{"formula": "ZnHgTe2", "sg": "No. 160", "case": "(11-20)-oriented surface, 6.8 Å slab", "xc": "r2SCAN+rVV10", "electron affinity [eV]": 3.88}
{"formula": "B2 FeRh", "sg": "Pm-3m", "case": "(110) surface, 6.3 Å film", "xc": "PBEsol", "magnetization M [μB/atom]": 2.10}